First-principles data

## K3Nb2O9Ta (space group Amm2), under biaxial strain of +3% in the (100) plane
r²SCAN results
remark: doubtful
direction-averaged hole mass mh (harmonic mean): 1.678 m_e

## Ge3N8Si3 (space group R-3m), under biaxial strain of +1.5% in the (0001) plane
RPBE results
direction-averaged hole mass mh (harmonic mean): 0.834 m_e